Within PBEsol on r2SCAN geometries, Re migration by the interstitial mechanism in RuSi (space group Pm-3m) (remark: not checked against measurements) is found to have an activation energy for migration in three dimensions of 1.31 eV, a transition-state solution energy of Re, highest saddle, vs. elemental bulk Re of 9.10 eV, an energy of the true interstitial relative to the lowest-energy configuration, in which it occupies a host site of 0.87 eV and a migration barrier for purely interstitial diffusion, without occupying a host lattice site of 0.45 eV.
Within DFT-r2SCAN, an O atom (bonded to 1 In, 1 Ga and 1 Zn; 3.18 Å from the defect) at an O vacancy holding one H (charge -1; as H on metal; the missing O was bonded to 1 In, 1 Ga and 2 Zn; nearest metals Ga at 2.0 Å, Zn at 2.1 Å, Zn at 2.1 Å, In at 2.5 Å and Ga at 3.3 Å) in amorphous In-Ga-Zn oxide (In:Ga:Zn = 3:1:2) (remark: such values missed their lab check; a learned potential made the glass; it may ionize in a larger cell; metals trap two of the electrons, and in HSE06 such forms are almost never as stable as charge +1) is found to have an electric quadrupole coupling constant C_Q of the O-17 nucleus of 4.54 MHz and an EFG asymmetry parameter η of 0.13.
Within DD-PBE0 on HSE06 geometries, a defect pair of a titanium-for-zirconium substitution and a nitrogen-for-oxygen substitution in baddeleyite (ZrO2) (charge 0, spin 1/2, on the O site with 3 Zr at a mean 2.09 Å, about C1 symmetry, nucleus: Zr with 6 O at 2.03 to 2.28 Å and 1 N at 2.24 Å, 2.24 Å from the atom with the most spin) (remark: this charge is never the stable one) is found to have a Voronoi spin population of the atom of -0.007 electrons.
Within transition-state theory on RPBE//r2SCAN+rVV10, the reaction N2H4 → NHNH2* + H* (dissociative adsorption) on unpassivated Ge(100) p(2×2) surface with buckled dimers (cell cross-section 1.28 nm² parallel to the surface) (remark: r2SCAN+rVV10 missed its lab check on barriers) is found to have a log10 of the gas-surface reaction rate in s⁻¹ per free site at a reactant gas pressure of 1 Torr and 300 °C of -3.4, a log10 of the gas-surface reaction rate in s⁻¹ per free site at a reactant gas pressure of 1 Torr and 400 °C of -2.7, a log10 k (s⁻¹) for barrier crossing from the adsorbed state, 100 °C of -2.1, a log10 k (s⁻¹) for barrier crossing from the adsorbed state, 200 °C of 0.9, a log10 k (s⁻¹) for barrier crossing from the adsorbed state, 300 °C of 2.9 and a log10 k (s⁻¹) for barrier crossing from the adsorbed state, 400 °C of 4.3.
Within LC-ωPBE-D3(BJ)/SMD//B3LYP-D4, the aqueous oxidation of the Si-Si bond of Si(OH)3-SiH2BH3⁻ (a cluster model of boron-doped silicon) by H2O2 (3 additional explicit water molecules, 1 M etchant, stepwise oxidation, alternative to the lowest pathway found) (remark: this method missed its lab check) is found to have a Gibbs energy of activation at 25 °C taken as the largest increase from the reactants or any preceding minimum of 142.8 kJ mol⁻¹.
Within LAK on r2SCAN geometries, an In atom (neighbours O at 2.05, 2.12, 2.18, 2.19 and 2.22 Å; nearest metal Zn at 3.06 Å; 4.6 Å from the defect) at an O vacancy with one H 2.5 Å away (charge 0; as H on metal; the missing O was bonded to 3 In; the metals nearest to the vacant site are In at 2.1 Å, In at 2.1 Å, In at 2.2 Å, Zn at 2.9 Å and Ga at 3.5 Å) in amorphous phase of InGaZnO4 (3 K/ps quench) (remark: a learned potential made the glass; it may ionize in a larger cell; this form is never the stable one in HSE06) is found to have a N_s↑ − N_s↓ in the atom's PAW sphere of 0.005 electrons, a p-orbital spin population in the atom's PAW sphere of 0.004 electrons and a d contribution to the atomic spin moment inside the PAW sphere of 0.001 electrons.
Within DFT-HSE06, H interstitial near the nitrided SiO2–4H-SiC(11-20) interface (amorphous SiO2 layer, 2.3 Å away from interface 1, bonded to 1 nitrogen when the charge is +1 and to 1 silicon when it is -1) (remark: one site in one model; its depth differs with its charge) is found to have a total spin magnetic moment (q = -1) of 0.00 μ_B, a length of the shortest bond formed by the H atom, with Si, charge state -1 of 1.536 Å and an IAO partial charge on H (charge state -1) of -0.31 e.
A random distribution of Zn on the Ru sublattice of Ru (space group P63/mmc) (3.1 defects per 100 lattice sites, static lattice, directionally averaged) was studied in PBEsol + Kubo-Greenwood, where its residual electrical resistivity equals 17.4 μΩ-cm and its concentration-normalised residual resistivity of the defects equals 5.6 μΩ cm per % of sites.
Within DFT-r2SCAN, substitutional P on a Si site at the C54 TiSi2(001)/N-terminated TiN(111) coincidence interface (1 solute per 1.38 nm², 7:19 surface-cell coincidence, twist 4.2°, TiN strain -3.1% and -3.6%, axes set so that a < b < c) (remark: not checked against measurements; an idealized interface, with no sites tried inside the TiN; may depend strongly on the coverage) is found to have a min E_seg vs. substitutional solute in bulk TiSi2 (E_seg < 0: segregation favored) of -0.22 eV.
A Ga atom (bonded to 4 O; 2.88 Å from the defect) at interstitial H (charge -1; as a hydroxyl; nearest metals Ga at 2.3 Å, In at 2.3 Å, In at 2.6 Å, In at 2.9 Å and Ga at 2.9 Å) in amorphous indium gallium zinc oxide with an atomic ratio of In:Ga:Zn = 3:2:1 was studied in DFT-r2SCAN (remark: not checked against measurements; a learned potential made the glass; it may ionize in a larger cell; metals trap two of the electrons, and in HSE06 such forms are almost never as stable as charge +1; without the cell's charged background, about 0.2 eV higher per unit of positive charge; with the core hole its sign may differ), where its initial-state Ga 1s binding energy relative to the average for gallium in the defect-free film equals 0.01 eV and its defect-induced initial-state shift in the Ga 1s binding energy of the same atom equals -0.02 eV.
Within DD-PBE0 on HSE06 geometries, F on O's site next to Sc on Hf's site in monoclinic HfO2 (space group P21/c) (charge +1, spin 1/2, on the O site with 3 Hf at a mean 2.08 Å, about C1 symmetry, nucleus: O with 3 Hf at 2.04 to 2.19 Å, 2.69 Å from the atom with the most spin) is found to have an a_iso(¹⁷O) of -11.3 MHz, an anisotropic ¹⁷O hyperfine coupling constant b (A∥ = a + 2b) of -11.8 MHz, a ¹⁷O NQCC of -1.66 MHz and a Voronoi spin population of the atom of 0.068 electrons.
Within LAK with a full core hole on r2SCAN geometries, an O atom (neighbours Zn at 1.96 Å (which has 4 O), Zn at 2.01 Å (4 O), Zn at 2.12 Å (5 O), In at 2.13 Å (5 O)) in amorphous In-Zn oxide (In:Zn = 1:3) (defect-free, quenched sample 7, 1 eV broadening, energy scale calibrated to ZnO's measured peak) (remark: not checked against measurements; a learned potential made the glass) is found to have an O K-edge absorption cross section at the 1st of 2 peaks of 1.10 Mb and an O K-edge XAS peak cross-section (peak 2 of 2) of 0.36 Mb.